* bond-cleaving attack of HF, accompanied by AcOH, on the Si–N bond of the Si3N4 cluster model Si(NHSiH3)3-NH2 in water, 3 further explicit waters, etchant at 1 mol/L, its parts already together, associative path: PBE0-D3(BJ)/SMD//B3LYP-D4 (remark: this method missed its lab check; the change with temperature is unreliable; ωB97M-V's Si-N barriers are far below those from measured etch rates) log10 of the reaction rate per bond in 1/s from the Eyring equation at 80 °C with the preassociated etchant complex at 1 M 8.4
* non-crystalline InGaZnO4 formed by cooling at 270 kelvin per picosecond, Ga atom (bonded to 4 O at 1.79 to 1.87 Å), defect-free, quenched sample 4: r2SCAN with semicore states (remark: such values missed their lab check; a learned potential made the glass) ⁷¹Ga QCC (C_Q) -18.8 MHz